Simulation summary

Within r2SCAN, the (001) surface of MgSi2O5 in Cmcm (9.6 Å film) is found to have an IP of 7.60 eV.
Within r2SCAN, the (001) surface of BiInS3 in Pnma (6.5 Å film) is found to have an IP of 6.19 eV.
a (100)-oriented BaN2Zr surface in P4/nmm (film thickness 4.1 Å) was studied in r2SCAN, where its IP equals 2.82 eV.
a (100)-oriented Cl2LiRb surface in P4/nmm (film thickness 7.1 Å) was studied in PBEsol, where its IP equals 6.29 eV.
a (100)-oriented GeSi3 surface in Pmmn (5.8 Å layer with hydrogen surface passivation) was studied in HSE06, where its IP equals 5.17 eV.
a (010)-oriented Ca2SrTe3 surface in Immm (film thickness 16.1 Å) was studied in LDA, where its IP equals 4.79 eV.
a (001)-oriented BrO4Tl surface in Pnma (film thickness 7.6 Å) was studied in r2SCAN, where its IP equals 7.90 eV.
Within PBEsol, a sheet of ZnBi2F12 is found to have an IP of 10.50 eV.
Within r2SCAN, a (100)-cut slab of BeCN2 (film thickness ~9 Å, plane indexed on the ordered lattice, Si replacing the outermost C atoms) is found to have an IP of 5.14 eV.
Within sX-LDA, the (11-20) surface of MgPb2SSe2 in P3m1 (6.1 Å film) is found to have an IP of 5.10 eV.
The (11-20) surface of La2AsBi in R-3m (8.9 Å film) was studied in r2SCAN, where its IP equals 3.61 eV.
A two-dimensional crystal of AsSb3Se6 in P21/m (1L nanosheet) was studied in r²SCAN+D3(BJ), where its IP equals 5.20 eV.